DFT results

We ran r²SCAN+rVV10 on a free-standing (011) film of 12 cation layers cut from monoclinic (P21/c) ZrO2 (bare) (remark: not checked against measurements) and found that its mean Bader charge of the cations in cation layer 1, counted inward from the surface and averaged over the two faces is 2.60 e, its mean Bader charge of the cations in cation layer 2, counted inward from the surface and averaged over the two faces is 2.66 e, its mean Bader charge of the cations in cation layer 3, counted inward from the surface and averaged over the two faces is 2.67 e, its mean Bader charge of the cations in cation layer 4, counted inward from the surface and averaged over the two faces is 2.67 e, its mean Bader charge of the cations in cation layer 5, counted inward from the surface and averaged over the two faces is 2.67 e and its mean Bader charge of the cations in cation layer 6, counted inward from the surface and averaged over the two faces is 2.67 e.
We ran r²SCAN+rVV10 on a t-HfO2 (101) slab in vacuum (P42/nmc, 5 cation layers) (3.6 × 3.6 × 5.2 Å cell setting, +1.5% equibiaxial strain, adsorbate-free) (remark: not checked against measurements; it may have no barrier to the lower form; only metastable) and found that its mean Bader charge of the cations in cation layer 1, counted inward from the surface and averaged over the two faces is 2.64 e, its mean Bader charge of the cations in cation layer 2, counted inward from the surface and averaged over the two faces is 2.67 e and its mean Bader charge of the cations in cation layer 3, counted inward from the surface and averaged over the two faces is 2.67 e.
We ran r²SCAN+rVV10 on a freestanding (110)-oriented monoclinic Hf0.5Zr0.5O2 (P21/c) thin film with a thickness of 8 cation layers (Hf and Zr occupying alternate planes, relaxed in-plane cell vectors, as-cleaved areas used, adsorbate-free) (remark: not checked against measurements) and found that its mean Bader charge of the cations in cation layer 1, counted inward from the surface and averaged over the two faces is 2.59 e, its mean Bader charge of the cations in cation layer 2, counted inward from the surface and averaged over the two faces is 2.64 e, its mean Bader charge of the cations in cation layer 3, counted inward from the surface and averaged over the two faces is 2.66 e and its mean Bader charge of the cations in cation layer 4, counted inward from the surface and averaged over the two faces is 2.66 e.